Computed values

Task: estimate the transition-state theory on r2SCAN+rVV10 result for a single Cu adatom at an A-type step on Cu(111) with Si in every other edge site (remark: this method missed its lab check on barriers; the added element's arrangement is assumed; only a scale, as the barrier is under 3 kT).
Answer: adatom jump rate per path on the terrace at 250 °C 2.3e+11 s⁻¹ and adatom jump rate per path on the terrace at 400 °C 3.8e+11 s⁻¹